DFT results

compound & symmetry & case & functional & remark & result \\
\hline
HfCu2Al & P63/mmc & Si substituting for Al, 1 in 8 & r2SCAN+SOC & - & density of states within about 0.4 eV of the Fermi energy 0.325 states/eV per atom \\
Ni3PdAl4Pb4 & P-43m & - & DFT (r2SCAN) & - & density of states within about 0.4 eV of the Fermi energy 0.330 states/eV per atom \\
SnZnTe2 & P63mc & - & PET-OMAD-S+D3(BJ) (machine-learned potential) & without LO-TO splitting & ω_max(Γ) 213 cm⁻¹ \\
IrPt6Pd & P4/mmm & - & optB88-vdW & - & density of states within about 0.4 eV of the Fermi energy 1.482 states/eV per atom \\
Y3C & Immm & (0 1 0) facet, 5.0 Å thin film & r2SCAN+SOC & doubtful & density of states within about 0.2 eV of the Fermi energy 0.746 states/eV per atom \\
TiRhCo2 & P4/mmm & Au substituting for Rh, 1 in 8 & r2SCAN+rVV10 & doubtful: a missing or small moment may come from starting with too little spin, or none & substitution energy 0.5 eV \\
SrLaAgS2Te & Cmcm & S(i)^{0} defect, supercell size: 36 atoms & hybrid DFT (HSE06) & - & max. displacement of host atoms 1.422 Å \\
ThRuSi3 & I4mm & neutral Si vacancy (5-fold site), 25-atom cell, from the pure elements & r2SCAN+SOC & doubtful: it includes the strain energy of another functional's geometry & formation energy E_f 1.7 eV \\
Au4In2Sb & R-3m & - & N12 & - & density of states within about 0.2 eV of the Fermi energy 0.402 states/eV per atom \\
YSeO3F & P21/m & - & hybrid DFT (HSE06) & - & calculated band gap 5.6 eV \\
Ni3ZnO7 & R-3 & - & DFT (r2SCAN) & - & cell volume per atom 10 A^3/atom \\
TiCoSi & Pnma & - & DFT (r2SCAN) & - & density of states within about 0.4 eV of the Fermi energy 0.711 states/eV per atom \\
Y2C2Se & P-1 & - & OFR2 & - & density of states within about 0.4 eV of the Fermi energy 0.299 states/eV per atom \\
Nb2Co7 & C2/m & (0 0 1) facet, 17.5 Å thin film & HSE03 & doubtful: the cells may be in different spin or electronic states, so their differences needn't come from the stated change & work function φ 4.7 eV \\
Pb2RuBiO6 & - & thin (001)-oriented layer, roughly 8 angstroms thick, using the ordered phase's crystallographic axes, outermost lead atoms replaced by strontium & DFT (PBEsol) & - & mean NN distance 2.048 Å; z_max − z_min of the atomic positions 7.716 Å; first-neighbor distance from a substitutional site to the film's host atoms 2.343 Å \\
Sn4Se3S2 & Cm & - & hybrid DFT (HSE06) & doubtful: it includes the strain energy of another functional's geometry & mixing energy relative to Sn4S5 and Sn4Se5 in the I4/m structure 2.918 meV atom⁻¹ \\